First-principles data

formula & symmetry & system & functional & remark & result \\
\hline
wurtzite GaN & P63mc & defect pair of Li on the Ga site and Mn on the Ga site, charge -2, Cs symmetry, local vibrational mode: the 5th highest of 8, mainly a stretch of N-Li, in a phonon gap & r²SCAN & its lab check passed, but had no case like this & mode frequency (harmonic) 431 1/cm; harmonic mode frequency ω (defect Li as ⁶Li instead of ⁷Li) 452 1/cm; mode wavenumber in the harmonic approximation (one N 2.13 Å from the defect's Li labelled as ¹⁵N rather than ¹⁴N) 426 1/cm \\
amorphous InGaZnO4 with 6.9 OH/nm² & - & band of the rock of CH3 bonded to Al (the higher in wavenumber of 2 such; 2 modes per cell) at the reacting site before the step O-H* + O-AlMe2* → (O)2AlMe* + CH4 (earlier: AlMe3 monomer binds at O-H and loses Me as CH4), slab model with a cell area of 1.2 nm² & r²SCAN+rVV10 & such values missed their lab check in r2SCAN+rVV10; one small patch, and a learned potential made the glass; noisy force constants & intensity-weighted ⟨ν̃_harm⟩ 702 1/cm \\
hydroxylated (101) face of α-cristobalite SiO2 with 4.9 OH nm⁻² present as single silanols & - & band of the bend of OH bonded to Si (mixed with the Si-O stretch of OH bonded to Si; the lower in wavenumber of 2 such; 3 modes per cell) at the reacting site after the step Hf-O-H* + TiCl4 → Hf-O-TiCl3* + HCl (earlier: HfCl4 binds at O-H and loses Cl as HCl, then H2O replaces the grafted group's Cl with OH, releasing HCl (three times)), slab model with a cell area of 1.6 nm² & PBEsol & such values missed their lab check in r2SCAN+rVV10; the product may have lower forms & intensity-weighted ⟨ν̃_harm⟩ 874 1/cm \\
clean (110) surface of molybdenum & - & band of the W-C stretch of C bonded to O and W (mixed with the skeletal bend at C bonded to O and W; 2 modes per cell) at the reacting site after the step W(CO)6 → W(CO)5* + CO*, slab model with a cell area of 1.1 nm² & r²SCAN+rVV10 & such values missed their lab check in r2SCAN+rVV10; the product may have lower forms & intensity-weighted ⟨ν̃_harm⟩ 424 1/cm \\
otherwise clean Si(111)-2×2 with adatoms & - & band of the bend of GeH bonded to three Si (2 modes per cell) at the reacting site before the step Cl* + H* → HCl(g) (at an adatom and the nearest rest atom (Si-Cl and Ge-H)), slab model with a cell area of 1.5 nm² & PBEsol & - & intensity-weighted ⟨ν̃_harm⟩ 551 1/cm \\
monoclinic ZrO2 & P21/c & defect pair of Mg on the Zr site and N on the O site, charge +3, at a 3-fold site of O, C1 symmetry, local vibrational mode: the 2nd highest of 3, mainly a stretch of O-N & r²SCAN & its lab check passed, but had no case like this & mode frequency (harmonic) 1210 1/cm; harmonic vibrational frequency with the defect's ¹⁴N replaced by ¹⁵N 1185 1/cm; harmonic LVM frequency with one ¹⁶O located 1.27 Å from the defect N replaced by ¹⁸O 1189 1/cm \\
2H-MoS2 & P63/mmc & O on S's site next to P on S's site, 2H polytype, at the measured lattice, charge -1, C3v symmetry, local vibrational mode: the 3rd highest of 3, mostly of atoms other than the defect's O and P, in a phonon gap & RPBE & its lab check passed, but had no case like this & mode frequency (harmonic) 242 1/cm \\
beta-Ga2O3 & - & defect pair of Li on the Ga site and N on the O site, charge +3, at a 4-fold site of Ga and a 3-fold site of O, C1 symmetry, local vibrational mode: the highest of 3, mainly a stretch of O-N & r²SCAN & its lab check passed, but had no case like this & mode frequency (harmonic) 1407 1/cm; harmonic vibrational frequency with the defect's ¹⁴N replaced by ¹⁵N 1380 1/cm; harmonic LVM frequency with one ¹⁶O located 1.23 Å from the defect N replaced by ¹⁸O 1374 1/cm \\